Calculated properties

HSE06 predicts that tetragonal TlInTe<sub>2</sub> has a calculated band gap of 1.16 eV. In experiments on it, the band gap is 0.86 eV (indirect).